First-principles data

## rhombohedral tetraaluminium tricarbide
r2SCAN meta-GGA results
unit-cell parameter a: 3.334 Å
cell length c: 24.92 Å
observed: a = 3.33, c = 24.94 Å (D71)

## (11-20)-oriented MnSiSb2 surface (P3m1), 4.0 Å film
DFT (PBEsol) results
E_surf: 0.58 J/m^2